First-principles data

rupture of the Si–O bond of Si(OSiH3)3-OH (a molecular model of SiO2) on attack by acetic acid in water, 3 further explicit waters, etchant at 1 mol/L, associative path | LC-ωPBE-D3(BJ)/SMD//B3LYP-D4 (remark: this method missed its lab check) | Gibbs energy barrier at 25 °C (largest rise from the reactants or any minimum reached first) 67.8 kJ/mol | log10 of the Eyring rate per bond in s⁻¹ (25 °C, 1 mol/L of etchant) 0.9